1. C12H8MnN8 (P2_1): r2SCAN+rVV10 single-crystal elastic constant C44 2.5 GPa, single-crystal elastic constant C55 2.3 GPa, single-crystal elastic constant C66 9.7 GPa, single-crystal elastic constant C15 0.2 GPa, single-crystal elastic constant C25 0.9 GPa, single-crystal elastic constant C35 -4.3 GPa